DFT results

r2SCAN+SOC run on WRu5Si4 (#123) (remark: doubtful: it includes the strain energy of another functional's geometry) finished: E_f = -0.54 eV atom⁻¹